r²SCAN+rVV10 with HSE06 band edges + a hydrogenic model with r²SCAN's band mass predicts that Ge on Sb's site in BiSbTe3 in P2/m (an ordered alloy) (remark: an unsure finite-size correction; spin-orbit coupling matters here, and is left out; this method missed its lab check) has a transition level above valence band (0/-1) of 0.00 eV and a transition level below conduction band (0/-1) of 0.60 eV. HSE06-D3(BJ)//r²SCAN+rVV10 gives the reaction Mn(Me2amd)2* → Mn vacancy + Mn(Me2amd)2(g) (Me2amd = N,N'-dimethylacetamidinate) at a top Mn atom (originally bonded to 5 Cl) on MnCl₂ surface with (101̄4) orientation (surface unit cell of 1.58 nm²) (remark: not checked against measurements) a desorption energy of the etch product of 2.98 eV. r²SCAN ΔSCF on r²SCAN+rVV10 geometries gives an F atom (bonded to 2 La of the surface) of reacted ClF3 (split into ClF (on La) and 2 × F (on La)) on clean hexagonal La₂O₃(0001) (0.83 nm⁻² coverage) (remark: not checked against measurements; other products may be lower; a little less sure, as it converged slowly) a core-level F 1s binding-energy shift (relative to F bonded to Cl in gaseous ClF3, a mean over 3 such atoms) of -4.58 eV and a final-state (screening) part of the F 1s shift (relative to F bonded to Cl in gaseous ClF3, a mean over 3 such atoms) of -1.75 eV. PBEsol with a finer k-mesh on r²SCAN+rVV10 geometries gives a shorted capacitor of wurtzite Al0.67Sc0.33N (0001) on Pt(111) and under Zr-ended ZrN(111) (8 cation planes thick, ordered alloy with zigzag chains of the rarer cation, fcc Pt and rock-salt ZrN strained to fit the film, abrupt single-domain model) (remark: not checked against measurements) an energy difference between the polarities (polarized up minus down) of 2.01 J/m². ωB97M-V//ωB97X-D3(BJ) predicts that the gas-phase dissociation Nb(O)HEt2⁻ (rearranged) → NbHEt2⁻ (rearranged) + O (remark: not checked against measurements) has a dissociation energy at 0 K of 7.98 eV. HISS gives Nb on Ga's site in zinc-blende GaAs in F-43m (net spin 1 μB at charge +1 and 2 μB at charge 0) (remark: such values missed their lab check) a relaxation energy (charge +1, from the geometry of charge 0) of 0.12 eV, a Huang Rhys factor (charge +1, from the geometry of charge 0) of 5.5, an effective phonon energy (charge +1, along the +1/0 configuration coordinate) of 21 meV, a relaxation energy (charge 0, from the geometry of charge +1) of 0.12 eV, a Huang Rhys factor (charge 0, from the geometry of charge +1) of 5.4 and an effective phonon energy (charge 0, along the +1/0 configuration coordinate) of 22 meV. rev-vdW-DF2 predicts that a 5-atom Re cluster on bare β-Si3N4(0001) (unreacted with the surface) (remark: the same calculation in r2SCAN+rVV10 missed its lab check; the surface is metastable, as it has a lower form; the flat form isn't level) has an energy of the heaped or upright form less the flat-lying form of 0.08 eV. rev-vdW-DF2 gives the reaction Ru(hfac)2(CO)2* → Ru(hfac)(CO)2* + hfac* on Ru(0001) precovered with 3.8 NH per nm² (1.59 nm² cell, hfac: hexafluoroacetylacetonate) (remark: DFT didn't follow the whole path) a Ru-O distance in the transition state (breaking bond) of 2.31 Å, a magnitude of the transition state's imaginary frequency (rigid slab) of 86 cm-1, a net Bader charge on the adsorbate in the transition state of -2.04 e and a zero-point correction to the forward barrier of -0.07 eV. PBEsol on r²SCAN geometries gives an extra Ir atom in amorphous ZrSiO4 (charge +1, mean over cells) (remark: not checked against measurements; a learned potential made the glass) a barrier to migrate 10 Å from its lowest site of 2.66 eV. r²SCAN predicts that indium on the nitrogen site in N1 Nb2 in P3̄1m, No. 162 (energetically preferred site among the inequivalent ones) (remark: not checked against measurements) has a solution energy (against bulk In and N2) of 9.32 eV. r²SCAN with HSE06 band edges predicts that bismuth on the carbon site in C1 N4 Si2 in Aea2, No. 41 (remark: a further charge may be stable; this method missed its lab check) has a highest stable charge of 0.00 e. DD-PBE0 on HSE06 geometries predicts that fluorine in an interstitial position next to oxygen in an interstitial position in zincblende SiGe (an ordered alloy, charge 0, spin 1/2, about Cs symmetry, nucleus: Si with 1 O at 1.62 Å, 1 F at 1.69 Å and 2 Ge at 2.37 Å, 2.85 Å from the atom with the most spin) (remark: this charge is never the stable one; sensitive to the k-mesh) has a net spin on the atom (in its Voronoi cell) of 0.073 electrons. HSE predicts that aluminum and molybdenum co-doped tetragonal-phase HfO₂ (P42/nmc), at 6.25% and 3.12% of cation sites, respectively (stress-free, Hf₂₉Al₂MoO₆₄ SQS supercell, one configuration) (remark: not checked against measurements; the tetragonal cell is distorted, and is tetragonal only on average) has a calculated band gap (counting any defect levels) of 3.83 eV. r²SCAN on r²SCAN+rVV10 geometries gives an I atom (bonded to 3 Rh of the surface) of reacted TiI4 (split into I3Ti (on Rh) and I (on Rh)) on pristine Rh(111) (1.01 nm⁻² coverage) (remark: other products may be lower) a Bader charge of I (ground state) of -0.08 e, a Bader charge of I (with the core hole, counting its charge) of 0.10 e and an adsorbate's gain of Bader electrons with the core hole (which overstates the charge transfer) of 0.88. LAK on r²SCAN geometries predicts that a Zn atom (bonded to 4 O; to 5 O without the defect; 2.44 Å from the defect) at an O vacancy (charge 0; the missing O was bonded to 2 In and 2 Zn; nearest metals In at 1.7 Å, Zn at 2.1 Å, Zn at 2.4 Å, In at 2.6 Å and Zn at 3.2 Å) in amorphous In-Zn oxide (In:Zn = 1:2) (remark: such values missed their lab check; a learned potential made the glass; it may ionize in a larger cell) has a quadrupole coupling C_Q of ⁶⁷Zn of 24.2 MHz. harmonic transition-state theory on RPBE//rev-vdW-DF2 gives the reaction AlH(CH3)2* → AlH(CH3)* + CH3* on Al/Sc-terminated Al3Sc(111) precovered with 2.5 Me-amd per nm² (2.03 nm² cell, Me-amd: N,N'-dimethylacetamidinate) (remark: the barrier may be too high, as the path starts above the reactants' lowest state; the surface itself rearranges; the layer rearranges into a higher form than its reference, and a lower one may exist; the reactant is unbound in this method, so this means little) a log10 of the forward rate constant in s⁻¹ (200 °C) of 13.0, a log10 of the forward rate constant in s⁻¹ (300 °C) of 13.1 and a log10 of the forward rate constant in s⁻¹ (400 °C) of 13.1. collision-limit rate theory on CCSD(T)//ωB97X-D3(BJ) predicts that the gas-phase ligand-exchange reaction NiCl₂ + Zn(C₂H₅)₂ → Ni(C₂H₅)Cl + Zn(C₂H₅)Cl (remark: not checked against measurements; no saddle was found, and the real rate may be far lower; a large T1 diagnostic; one step's saddle wasn't found in DFT; needs a change of spin, so may be far slower; the pair may be trapped as a complex) has a log10 of an upper bound on the rate constant in cm³ molecule⁻¹ s⁻¹ (100 °C, singlet path, high-pressure limit) of -9.6, a log10 of an upper bound on the rate constant in cm³ molecule⁻¹ s⁻¹ (200 °C, singlet path, high-pressure limit) of -9.5, a log10 of an upper bound on the rate constant in cm³ molecule⁻¹ s⁻¹ (300 °C, singlet path, high-pressure limit) of -9.5 and a log10 of an upper bound on the rate constant in cm³ molecule⁻¹ s⁻¹ (400 °C, singlet path, high-pressure limit) of -9.4. rev-vdW-DF2 gives Ni(CH2CHCH2)Cp adsorbed on Ni-terminated δ-Ni2Si(100) (axes b < a < c) precovered with 1.9 CH2CHCH2 per nm² (1.05 nm² surface supercell) a shortest bond from adsorbate Ni to surface Si of 2.34 Å, a shortest bond from adsorbate Ni to surface Ni of 2.56 Å, a shortest bond from adsorbate C to surface Ni of 2.02 Å, a longest Ni-C bond length within the adsorbate of 2.21 Å and a longest C-C bond length within the adsorbate of 1.49 Å. RPBE//rev-vdW-DF2 predicts that the reaction Ir(CH2CHCHCH2)* → Ir* + CH2CHCHCH2* on Ir(100) has an activation barrier from the adsorbed reactant of 1.19 eV. GGA-PBEsol gives the band of the symmetric N-C stretch of CH3 bonded to N (the lower in wavenumber of 2 such; one mode per cell) at the reacting site after the step HfCp(NMe2)3 → Hf(C5H5)(NMe2)2* + NMe2* on bare Si(100), with buckled dimers (p(2×2)) (1.2 nm² cell) (remark: not checked against measurements; the product may have lower forms) an infrared intensity (per cell, field normal to the surface) of 2.0 km/mol. r²SCAN predicts that an O atom (bonded to 2 In and 1 Ga; 2.47 Å from the defect) at an O vacancy with one H 2.5 Å away (charge -1; as H on metal; the missing O was bonded to 3 In; the metals nearest to the vacant site are In at 1.9 Å, In at 2.2 Å, In at 2.4 Å, In at 2.5 Å and Ga at 3.6 Å) in amorphous In-Ga-Zn-O (In:Ga:Zn = 5:1:6) (remark: not checked against measurements; a learned potential made the glass; it may ionize in a larger cell; metals trap two of the electrons, and in HSE06 such forms are almost never as stable as charge +1; includes a lasting rearrangement of the glass; without the cell's charged background, about 0.2 eV higher per unit of positive charge; with the core hole its sign may differ) has an initial-state O 1s binding-energy shift (relative to its element's mean in the defect-free film) of -0.18 eV and an initial-state O 1s binding-energy shift (relative to the same atom without the defect) of 0.08 eV. r²SCAN ΔSCF gives hafnium on the gallium site next to magnesium on the gallium site in monoclinic Ga₂O₃ (charge 0, on the Ga site with 6 O at 1.94 to 2.07 Å, atom: O with 2 Ga at 1.86 to 2.02 Å, 1 Hf at 2.10 Å and 1 Mg at 2.19 Å, 2.1 Å from the defect) (remark: such values missed their lab check) a core-level O 1s binding-energy shift (relative to the same site in the perfect crystal) of -0.02 eV, a core-level O 1s binding-energy shift (relative to the mean over O's sites in the perfect crystal) of 0.09 eV, an initial-state part of the O 1s shift (relative to the same site in the perfect crystal) of -0.20 eV and a final-state (screening) part of the O 1s shift (relative to the same site in the perfect crystal) of 0.18 eV. B2GP-PLYP-D3(BJ)//ωB97X-D3(BJ) predicts that the gas-phase ion-pair formation e⁻ + Fe(C2Me2)(CO)4 → Fe(C2Me2)(CO)3⁻ + CO⁺ + e⁻ (C2Me2: 2-butyne) (remark: not checked against measurements; the double hybrid and the other functionals disagree; spin-contaminated) has a thermochemical threshold energy at 0 K of 14.98 eV. rev-vdW-DF2 predicts that a bilayer of α-In2Se3-type In2S3 (fourfold side down) on α-In2Se3-type In2S3 (fourfold side up) in AcBbA BcCaB stacking (under a vertical pressure of 1 GPa, sites lettered from the bottom, anions in capitals) (remark: not checked against measurements; a layer's own planes slip at some shifts, so it may keep its form only by symmetry) has a valence band maximum relative to the vacuum above of -7.192 eV and a conduction band minimum relative to the vacuum above of -6.294 eV. r²SCAN gives osmium on the titanium site in rutile (TiO₂) (spin magnetic moments of 3 and 2 μB in charge states +1 and 0, respectively) (remark: depends on the cell's size; from an extrapolated curve; such barriers missed their lab check, and real ones can be far lower) a classical capture barrier from the configuration-coordinate curves (electron capture at charge +1) of 0.01 eV and a Marcus capture barrier (electron capture at charge +1) of 0.02 eV. r²SCAN gives Te-doped InGaZnO₄ (R3m, 11.1% of Ga sites substituted, 1.4×10²¹ cm⁻³) (layered Ga/Zn ordering, periodically repeated neutral impurities of Cs symmetry, r2SCAN lattice of the pure host crystal, spin-orbit coupling not included) (remark: not checked against measurements; another form is close in energy, and other methods may prefer it) a calculated mean energy of the second-lowest majority-spin impurity band in the gap (above the valence band edge) of 1.60 eV, a calculated bottom of the second-lowest majority-spin impurity band in the gap (above the valence band edge) of 1.54 eV, a calculated top of the second-lowest majority-spin impurity band in the gap (above the valence band edge) of 1.64 eV, a filling of the second-lowest majority-spin impurity band in the gap of 100 %, a share on Te of the second-lowest majority-spin impurity band in the gap of 50 % and a share on Te's neighbors of the second-lowest majority-spin impurity band in the gap of 31 %. r²SCAN+rVV10 predicts that the reaction Sn-O + HCl → Sn-Cl + H-O of one molecule with one Sn-O bond in amorphous SnO2 (at one 2.05 Å bond picked as typical, with the attacked Sn bonded to 6 O, and the leaving O to 3 Sn at angles of 102° and 130° to the bond) (remark: this method missed its lab check on reaction energies; a learned potential made the glass; other bonds change too; the search is unsure in glasses with a metal; the molecule falls apart with no barrier; includes a lasting rearrangement of the glass) has a reaction energy (from the free gas and the empty glass, negative if favourable) of 2.07 eV. HSE06 on r²SCAN geometries gives a Zn atom (with a share of the trapped electrons; neighbours O at 1.97, 2.04 and 2.16 Å; nearest metal In at 2.61 Å; 3.68 Å from the defect) at an O vacancy holding one H (charge -1; as H on metal; the missing O was bonded to 2 In and 2 Zn; nearest metals Zn at 1.8 Å, In at 2.3 Å, In at 2.4 Å, Zn at 2.7 Å and Zn at 3.6 Å) in a-InZnO (In:Zn = 1:5) (remark: such values missed their lab check; a learned potential made the glass; it may ionize in a larger cell; metals trap two of the electrons, and in HSE06 such forms are almost never as stable as charge +1; the sign means little, as η is near 1) a quadrupole coupling C_Q of ⁶⁷Zn of -12.3 MHz and a field-gradient asymmetry η of 0.99. harmonic transition-state theory on optB88-vdW//rev-vdW-DF2 predicts that HCOOH* → HCOO* + H* on Mo(110) already carrying 5.3 × 10¹⁴ I adatoms/cm² (1.12 nm² surface supercell) (remark: the same calculation in rev-vdW-DF2 missed its lab check on clean surfaces' barriers; the layer rearranges into a higher form than its reference, and a lower one may exist) has a log10 of the forward rate constant in s⁻¹ (200 °C) of 12.3, a log10 of the forward rate constant in s⁻¹ (300 °C) of 12.7, a log10 of the forward rate constant in s⁻¹ (400 °C) of 12.9 and a log10 of the backward rate constant in s⁻¹ (300 °C, per site at unit coverages) of 1.2. LC-ωPBE-D3(BJ)/SMD//B3LYP-D4 predicts that the reaction of the OH⁻ anion with Si(GeH₃)(SiH₃)(OH)–GeH₃ (model compound for SiGe) that cleaves the Si–Ge linkage in water (plus 3 explicit H2O, etchant conc. 1 M, proceeding associatively) (remark: this method missed its lab check; the change with temperature is unreliable; ωB97M-V's barriers for Ge and SiGe are far above those from measured etch rates) has a log10 of the Eyring rate per bond in s⁻¹ (80 °C, 1 mol/L of etchant) of 3.2. r²SCAN+rVV10 predicts that the band of the rock of CH3 bonded to Si (mixed with the antisymmetric Si-C stretch of CH3 bonded to Si; motion of the slab's own bonds; the 2nd highest in wavenumber of 3 such; 5 modes per cell) at the reacting site after the step O-H* + HfCl4 → O-HfCl3* + HCl on α-cristobalite SiO2(101) with 2.4 OSiMe3 and 2.4 OH per nm² (1.6 nm² cell) (remark: one of several forms of this termination; the product may have lower forms; less sure, as it couples to atoms that were held) has a share of the named motion in the band of 67 %. r²SCAN on r²SCAN+rVV10 geometries gives an O atom (bonded to H and C; donating an H bond to O) of intact adsorbed hexafluoroacetylacetone (enol) on pristine Pt(111) (0.94 nm⁻² coverage) a Bader charge of O (ground state) of -1.19 e, a Bader charge of O (with the core hole, counting its charge) of -0.77 e and an adsorbate's gain of Bader electrons with the core hole (which overstates the charge transfer) of 0.69.